1. Ni10SnSiSe4 in Cmmm, no. 65: SevenNet-l3i5 (machine-learned potential) (remark: doubtful: it includes the strain energy of another functional's geometry) energy of mixing from Ni5SnSe2 and Ni5SiSe2 in the I4/mmm structure 14.42 meV/atom